DFT results

Within r2SCAN molecular dynamics, the recoil ejection of Cl from the surface of slab of Si(100)-(2×1) with the dimer atoms capped by one OH each along one side of the row and one H each along the other, and 3.4 OH per nm² subsequently exchanged for Cl (single trajectory, topmost Cl bonded to 1 surface Si atom and given 5.035 eV of kinetic energy along the outward normal, 1.18 nm² supercell, T = 0 K) is found to have a height gained by the chlorine atom after 10.18 fs of 0.51 angstrom, a height gained by the chlorine atom after 22.53 fs of 1.04 angstrom, a height gained by the chlorine atom after 37.93 fs of 1.57 angstrom, a height gained by the chlorine atom after 55.53 fs of 2.03 angstrom, a height gained by the chlorine atom after 79.73 fs of 2.52 angstrom and a height gained by the chlorine atom after 108.33 fs of 3.00 angstrom.